Computed values

La4N2O in No. 166 was studied in PBEsol, where its lowest ω_opt(Γ) (< 0 if imaginary) equals 45.48 1/cm.

VSnO4 in No. 109 was studied in PBEsol, where its lowest ω_opt(Γ) (< 0 if imaginary) equals 122.6 1/cm.

Within PET-OMAD-S+D3(BJ) (machine-learned potential), InAl2B2As5 in No. 160 is found to have a lowest ω_opt(Γ) (< 0 if imaginary) of 35.32 1/cm.

Within PBEsol, In2AuCoSb2 in No. 166 is found to have a lowest ω_opt(Γ) (< 0 if imaginary) of 59.89 1/cm.